Simulation summary

At the r2SCAN meta-GGA level, rocksalt ThSb shows a density of 9.07 g/cm³, a cohesive energy of 5.34 eV/atom and a states at Fermi level of 0.74 per eV per atom.
According to DFT (PBE), PaRu (Pm-3m, No. 221) has a density of 13.78 g/cm³, a cohesive energy of 7.19 eV/atom and a states at Fermi level of 1.69 per eV per atom.
At the r2SCAN meta-GGA level, ScRuH (Pmma, No. 51) shows a density of 6.84 g/cm³, an energy above competing phases of -47 meV/atom, a cohesive energy of 4.84 eV/atom and a states at Fermi level of 0.16 per eV per atom.
According to r2SCAN+rVV10, BaCeAs₂ (R-3m, No. 166) has a density of 5.78 g/cm³, an energy above competing phases of 26 meV/atom and a cohesive energy of 4.66 eV/atom.